gas-phase DEA channel Nb(OH)2 + e⁻ → Nb(OH)⁻ + OH; r²SCAN-D4//ωB97X-D3(BJ) (remark: not checked against measurements); thermochemical threshold energy at 0 K: 4.86 eV
gas-phase EI fragmentation TaF3Cl2 + e⁻ → [TaF2Cl2]⁺ + F + 2e⁻; CCSD(T)//ωB97X-D3(BJ) (remark: not checked against measurements); thermochemical threshold energy at 0 K: 13.10 eV
gas-phase ion-pair formation e⁻ + SiF3(dmp) → SiF2(dmp)⁺ + F⁻ + e⁻, dmp: 3-dimethylaminopropyl; PBE0-D3(BJ)//ωB97X-D3(BJ) (remark: not checked against measurements); thermochemical threshold energy at 0 K: 7.87 eV
gas-phase dissociative electron attachment e⁻ + SiH(NMe2)2 → SiH(NMe2) + NMe2⁻; B2GP-PLYP-D3(BJ)//ωB97X-D3(BJ) (remark: not checked against measurements); thermochemical threshold energy at 0 K: 1.77 eV
the gas-phase ion-pair formation e⁻ + MePO3H2 → PO(OH)2⁻ + CH3⁺ + e⁻, parent molecule: methylphosphonic acid; CCSD(T)//ωB97X-D3(BJ) (remark: not checked against measurements); thermochemical threshold energy at 0 K: 11.38 eV
the gas-phase dissociative ionization e⁻ + ZrCpH2 → ZrCpH⁺ + H + 2 e⁻; ωB97M-V//ωB97X-D3(BJ) (remark: not checked against measurements); thermochemical threshold energy at 0 K: 8.98 eV
the gas-phase ion-pair formation e⁻ + WF5(NEt2) → WF5⁻ + NEt2⁺ (rearranged) + e⁻; PBE0-D3(BJ)//ωB97X-D3(BJ) (remark: not checked against measurements); thermochemical threshold energy at 0 K: 5.98 eV
electron-impact ion-pair formation from gas-phase SiCl3(NCO) yielding SiCl3⁺ and NCO⁻; PBE0-D3(BJ)//ωB97X-D3(BJ) (remark: not checked against measurements); thermochemical threshold energy at 0 K: 9.48 eV
CH3CCH2⁻ + F fragmentation pathway of electron attachment to an isolated CH3CF=CH2 molecule, parent molecule: 2-fluoropropene; PBE0-D3(BJ)//ωB97X-D3(BJ) (remark: not checked against measurements); thermochemical threshold energy at 0 K: 4.76 eV
gas-phase dissociative ionization e⁻ + ZnMe(OH) → ZnMe⁺ + OH + 2 e⁻; r²SCAN-D4//ωB97X-D3(BJ) (remark: not checked against measurements); thermochemical threshold energy at 0 K: 11.71 eV
dipolar dissociation (DD) channel e⁻ + SO2Br → O⁻ + [SOBr]⁺ + e⁻ (gas phase); B2GP-PLYP-D3(BJ)//ωB97X-D3(BJ) (remark: not checked against measurements); thermochemical threshold energy at 0 K: 11.62 eV
gas-phase dissociative electron attachment e⁻ + n-C6H14 → nBu + C2H5⁻, parent molecule: hexane; B2GP-PLYP-D3(BJ)//ωB97X-D3(BJ) (remark: not checked against measurements); thermochemical threshold energy at 0 K: 3.96 eV